r2SCAN gives the (1 1 0) Ca2Sn2AsP surface (P4mm, tetragonal) (8.9 Å film) an avg. NN distance rNN of 2.630 Å, a film thickness measured between the outermost atomic centers of 6.230 Å and a min. internuclear distance of 2.449 Å.

r2SCAN predicts that the (11-20) RuIrNi2Al4 surface (R-3m, rhombohedral) (6.2 Å film) has an avg. NN distance rNN of 2.494 Å, a film thickness measured between the outermost atomic centers of 4.312 Å and a min. internuclear distance of 2.434 Å.

r2SCAN gives the (010) surface of HfTi2CrC4 (C2/m) (6.1 Å film) an avg. NN distance rNN of 1.994 Å, a film thickness measured between the outermost atomic centers of 4.762 Å and a min. internuclear distance of 1.844 Å.

r2SCAN predicts that the (10-11) MnGe surface (P6/mmm, hexagonal) (10.8 Å film) has an avg. NN distance rNN of 2.497 Å, a film thickness measured between the outermost atomic centers of 10.77 Å and a min. internuclear distance of 2.469 Å.

r2SCAN gives the (10-10) surface of V2FePt6 (P-62m) (6.4 Å film) (remark: not the ground state) an avg. NN distance rNN of 2.597 Å, a film thickness measured between the outermost atomic centers of 4.700 Å and a min. internuclear distance of 2.532 Å.

r2SCAN predicts that the (11-20) InAuCuBi surface (P3m1, trigonal) (4.3 Å film) has an avg. NN distance rNN of 2.640 Å, a film thickness measured between the outermost atomic centers of 2.535 Å and a min. internuclear distance of 2.630 Å.

r2SCAN gives the (110) surface of Heusler NbNi2Ga (Fm-3m) (6.3 Å film) an avg. NN distance rNN of 2.500 Å, a film thickness measured between the outermost atomic centers of 4.216 Å and a min. internuclear distance of 2.468 Å.

r2SCAN predicts that the (110) surface of Sc3Rh (Pnma) (7.8 Å film) has an avg. NN distance rNN of 2.564 Å, a film thickness measured between the outermost atomic centers of 6.429 Å and a min. internuclear distance of 2.470 Å.

PBEsol gives the (1 0 0) ordered Zr0.5Ti0.5Si surface (Pmn2_1, orthorhombic) (3.7 Å film) an avg. NN distance rNN of 2.504 Å, a film thickness measured between the outermost atomic centers of 2.091 Å and a min. internuclear distance of 2.392 Å.

HSE06 gives the (001) surface of LiYF4 (I41/a) (10.7 Å film) an avg. NN distance rNN of 1.962 Å, a film thickness measured between the outermost atomic centers of 9.889 Å and a min. internuclear distance of 1.892 Å.

PBEsol predicts that the (0 1 0) PtSeTe surface (P2_1/m, monoclinic) (9.8 Å film) has an avg. NN distance rNN of 2.500 Å, a film thickness measured between the outermost atomic centers of 7.919 Å and a min. internuclear distance of 2.413 Å.

PBEsol predicts that the (0 1 0) Hf2RuPdBi2 surface (I-42d, tetragonal) (9.0 Å film) has an avg. NN distance rNN of 2.657 Å, a film thickness measured between the outermost atomic centers of 7.366 Å and a min. internuclear distance of 2.517 Å.

PBEsol predicts that the (110) surface of MnRu5Al4 (P4/mmm) (4.2 Å film) has an avg. NN distance rNN of 2.515 Å, a film thickness measured between the outermost atomic centers of 2.482 Å and a min. internuclear distance of 2.444 Å.

r2SCAN gives the (1 0 0) CaZn2GaAl surface (Imm2, orthorhombic) (8.1 Å film) an avg. NN distance rNN of 2.635 Å, a film thickness measured between the outermost atomic centers of 6.441 Å and a min. internuclear distance of 2.455 Å.

r2SCAN gives the (0 1 0) La2PtCuGe4 surface (Amm2, orthorhombic) (10.9 Å film) an avg. NN distance rNN of 2.617 Å, a film thickness measured between the outermost atomic centers of 9.222 Å and a min. internuclear distance of 2.359 Å.

PBEsol gives a (100) slab of CaMgPt2Al (about 10 Å thick, with In for the outermost Al) an avg. NN distance rNN of 2.635 Å, a thickness between the outermost atoms of 8.658 Å and a substituent–host nearest-neighbor distance in the film of 2.638 Å.

r2SCAN predicts that the (1 1 0) BaPtZn3 surface (Cmc2_1, orthorhombic) (8.1 Å film) has an avg. NN distance rNN of 2.609 Å, a film thickness measured between the outermost atomic centers of 7.441 Å and a min. internuclear distance of 2.451 Å.

PBEsol predicts that the (101) surface of Sr5Mg4Zn (P4/mmm) (11.9 Å film) has an avg. NN distance rNN of 3.370 Å, a film thickness measured between the outermost atomic centers of 11.53 Å and a min. internuclear distance of 3.122 Å.

PBEsol gives a (001) slab of MoCoGe (about 14 Å thick (on the ordered crystal's own axes), with Zr for the outermost Mo) an avg. NN distance rNN of 2.412 Å, a thickness between the outermost atoms of 13.04 Å and a substituent–host nearest-neighbor distance in the film of 2.640 Å.

r2SCAN gives the (1 0 1) L10 AuCu surface (P4/mmm, tetragonal) (15.5 Å film) an avg. NN distance rNN of 2.672 Å, a film thickness measured between the outermost atomic centers of 13.53 Å and a min. internuclear distance of 2.655 Å.

r2SCAN gives the (0 0 1) TiPt2Zn2 surface (C2/m, monoclinic) (13.3 Å film) an avg. NN distance rNN of 2.602 Å, a film thickness measured between the outermost atomic centers of 12.46 Å and a min. internuclear distance of 2.548 Å.

r2SCAN gives the (11-20) CsY2TlSe4 surface (P-6m2, hexagonal) (6.2 Å film) an avg. NN distance rNN of 2.895 Å, a film thickness measured between the outermost atomic centers of 5.345 Å and a min. internuclear distance of 2.695 Å.

HSE06 predicts that the (10-10) Ba2SrS3 surface (P-3m1, trigonal) (15.2 Å film) has an avg. NN distance rNN of 2.967 Å, a film thickness measured between the outermost atomic centers of 13.71 Å and a min. internuclear distance of 2.794 Å.

r2SCAN predicts that the (0 0 1) Nb2Ru surface (I4/mmm, tetragonal) (9.6 Å film) has an avg. NN distance rNN of 2.694 Å, a film thickness measured between the outermost atomic centers of 7.741 Å and a min. internuclear distance of 2.658 Å.

HSE06 gives the (1 0 0) LaZnPO surface (P4/nmm, tetragonal) (6.0 Å film) an avg. NN distance rNN of 2.322 Å, a film thickness measured between the outermost atomic centers of 4.226 Å and a min. internuclear distance of 2.250 Å.

PBEsol gives the (10-10) surface of FeCo4Pt (P6/mmm) (6.9 Å film) an avg. NN distance rNN of 2.310 Å, a film thickness measured between the outermost atomic centers of 5.529 Å and a min. internuclear distance of 2.207 Å.

PBEsol gives the (1 0 1) Pu2Pd2In surface (P4/mbm, tetragonal) (5.2 Å film) (remark: not the ground state) an avg. NN distance rNN of 2.736 Å, a film thickness measured between the outermost atomic centers of 3.698 Å and a min. internuclear distance of 2.680 Å.

PBEsol gives a (101) film of V2Fe3Al (about 11 Å thick ({310} on the underlying cubic axes), with Co for the outermost Fe) an avg. NN distance rNN of 2.341 Å, a thickness between the outermost atoms of 9.697 Å and a substituent–host nearest-neighbor distance in the film of 2.195 Å.

r2SCAN predicts that the (11-20) ordered ScTe0.5Se0.5 surface (R-3m, rhombohedral) (13.8 Å film) has an avg. NN distance rNN of 2.716 Å, a film thickness measured between the outermost atomic centers of 12.44 Å and a min. internuclear distance of 2.556 Å.

r2SCAN predicts that the (11-20) Ba2MgAu surface (R3m, rhombohedral) (9.5 Å film) has an avg. NN distance rNN of 3.017 Å, a film thickness measured between the outermost atomic centers of 7.716 Å and a min. internuclear distance of 2.649 Å.

r2SCAN gives the (0 1 0) IrPdGe2 surface (Pmn2_1, orthorhombic) (11.1 Å film) an avg. NN distance rNN of 2.473 Å, a film thickness measured between the outermost atomic centers of 10.44 Å and a min. internuclear distance of 2.392 Å.

HSE06 predicts that the (1 1 0) Ca2V2O7 surface (C2/m, monoclinic) (5.6 Å film) has an avg. NN distance rNN of 1.790 Å, a film thickness measured between the outermost atomic centers of 4.381 Å and a min. internuclear distance of 1.659 Å.